DFT results

- NiCl2 (10-14) surface, ligand transfer Cl* + Si(CH3)3(NMe2) → NMe2* + SiCl(CH3)3, which hands NMe2 to a top Ni atom (originally bonded to 5 Cl), cell area 1.44 nm²: r2SCAN+rVV10 (remark: its electronic state is in doubt) nitrogen-nickel distance in the transition-state geometry, for the bond that forms 1.97 angstrom, silicon-chlorine distance in the transition-state geometry, for the bond that forms 2.29 angstrom, silicon-nitrogen distance in the transition-state geometry, for the bond that breaks 2.71 angstrom, chlorine-nickel distance in the transition-state geometry, for the bond that breaks 2.48 angstrom, lower bound on the imaginary frequency of the transition state 114 1/cm
- Si, Pt_i center, charge +1, spin 1/2, about C2h symmetry, nucleus: Si with 4 Si at 2.32 to 2.60 Å and 1 Pt at 2.41 Å, 2.6 Å from the atom with the most spin, mean of 4 alike: HSE06 (remark: probably depends on the cell's size; the isotropic part lacks core polarization) isotropic part of the ²⁹Si hyperfine tensor 4.82 MHz, ²⁹Si anisotropic HFCC A_aniso (A∥ = A_iso + 2A_aniso) -3.48 MHz
- near-interface N vacancy in Si3N4/Si(001), 0.2 Å into a-Si3N4 from interface 2, 3 Si neighbors (E_F = E_VBM of Si, μ set by N2 molecules): HISS (remark: one site in one model; a nearby site is lower; a lower state of another sort isn't counted; not checked against measurements) formation energy, charge state +1 2.15 eV
- reduced-density amorphous InGaZnO4 (ρ = 4.75 g cm⁻³), In atom (bonded to 5 O; 2.29 Å from the defect) at an O vacancy (charge +2; the missing O was bonded to 1 In, 1 Ga and 1 Zn; nearest metals Zn at 1.7 Å, In at 2.3 Å, Ga at 2.3 Å, Ga at 3.3 Å and Zn at 3.5 Å): LAK on r2SCAN geometries (remark: such values missed their lab check, which had only other elements; a learned potential made the glass) QCC C_Q for In-115 290 MHz
- suspended 5-cation-layer-thick membrane cut parallel to the (110) plane of polar orthorhombic HfO2 (Pmn2_1), Miller indices referred to a 3.4 × 5.1 × 3.8 Å cell, NH substituted for O, 2 per 47 Å² surface cell on each side: one-shot HSE06 on r2SCAN+rVV10 orbitals and geometries (remark: not checked against measurements; sensitive to the arrangement of H; the k-mesh can miss a band edge) χ (bulk CBM, two-surface average) 1.47 eV
- gas-phase reaction SiMe → Si + Me: r2SCAN-D4//PBE0-D3(BJ) BDE at 298 K 279.9 kJ/mol
- an adlayer of NH2 on Si-terminated tetragonal MoSi2(112), 1.24 nm² cell: r2SCAN+rVV10//rev-vdW-DF2 (remark: not checked against measurements; the surface itself rearranges; may be far too high, as forms that rebuild the surface were set aside) integral formation energy per adsorbate at 16.1 nm⁻², NH3(g)/H2(g) references -0.25 eV
- polar Pca2₁ orthorhombic ZrO2, stress-free, single domain, axis 1 the long one and 3 along the polarization as counted from fluorite: r2SCAN (remark: not checked against measurements) elastic constant C11 357 GPa, elastic constant C22 388 GPa, elastic constant C33 381 GPa, elastic constant C23 126 GPa, elastic constant C13 103 GPa, elastic constant C12 137 GPa
- pristine W(110), reaction MoCl5 → MoCl4* + Cl* at a full inhibitor layer of thiophene (bound by thiophene → C4H4S*; 2.7 per nm²), A = 1.48 nm², P = 10 Pa: transition-state theory on r2SCAN+rVV10 (remark: not checked against measurements; from a constrained structure, not a true saddle; the adsorbed precursor is ionized, so this holds only at about one per cell; the product can fall back, so it assumes a further step that takes 1 s; with estimated vibrations) lg(r_net / s⁻¹) per site, competing pathways excluded, T = 250 °C 0.3, lg(r_net / s⁻¹) per site, competing pathways excluded, T = 400 °C 0.0, lg(r_net / s⁻¹) per site, competing pathways excluded, T = 550 °C -2.0
- reaction Ru(cyclo[C(C(CH3)2)CHCHC(CH3)CHCH])(tmm)* → Ru(tmm)* + cyclo[C(C(CH3)2)CHCHC(CH3)CHCH]* on Ru(0001), tmm: trimethylenemethane: harmonic transition-state theory on RPBE//rev-vdW-DF2 log10 of the forward rate constant in s⁻¹ at 200 °C 1.4, log10 of the forward rate constant in s⁻¹ at 300 °C 3.3, log10 of the forward rate constant in s⁻¹ at 400 °C 4.6, log10(k_rev/s⁻¹) at 300 °C, per site at unit coverages 1.0
- gas-phase dissociation HfEt → Hf + C2H5: PBE0-D3(BJ)//ωB97X-D3(BJ) (remark: not checked against measurements; an atom's spin-orbit lowering may be too small) D_0 2.70 eV
- near-interface oxygen vacancy in a-SiO2/a-InGaZnO4, site in the amorphous SiO2 film, 5.6 Å off interface 2, CN = 2 (Si): HSE06 (remark: one site in one model; not converged with the cell's size; this method missed its lab check; includes rebonding) mass-weighted structural difference between the equilibrium geometries in charge states +2 and 0 18.3 amu^½ Å
- amorphous SiO2 with a methylated surface, used as a model of SiOCH, having 2.8 Si-CH3 and 1.4 OH per square nanometer, reaction triazole → C2H2N3* + H* (by N-H scission, opening one of the surface's Si-O bonds; triazole = 1,2,4-triazole), A = 1.45 nm², P = 10 Pa: transition-state theory on optB88-vdW//r2SCAN+rVV10 (remark: r2SCAN+rVV10 missed its lab check on sticking probabilities; one patch of a glass that a learned potential made; the slab may have a lower form; with estimated vibrations) common logarithm of the forward reaction rate coefficient (per second, from the adsorbed state) at 250 °C -8.7
- Al2O3(0001) (α phase, clean surface), surface Al atom (bonded to 3 O, and to O of the adsorbate; 0.5 Å above the adsorbate-free surface's top heavy atom) beside reacted EtCOOH (split into C3H5O2 (on Al) and H (on O)), at a coverage of 0.73/nm²: HSE06 ΔSCF on r2SCAN+rVV10 geometries (remark: its calibration, in a metal, may not carry over; other products may be lower) aluminum 2p3/2 ionisation energy referred to the adsorbate-free surface's vacuum level after calibration against a single measured line 78.70 eV
- diamond-cubic Ge [Fd-3m], Be on Ge's site, charge -2, no free-carrier scattering, 1e20 defects/cm³, 300 K, relaxation-time approximation: r2SCAN + T-matrix and Boltzmann transport (remark: this method missed its lab check on dopants that give free carriers) ν at 50% cumulative κ_L 1.3 THz, mean free path below which phonons carry 50% of the heat 520 nm
- gas-phase EI fragmentation MoBr2 + e⁻ → [MoBr]⁺ + Br + 2e⁻: CCSD(T)//ωB97X-D3(BJ) (remark: not checked against measurements) 0 K thermochemical threshold energy 11.38 eV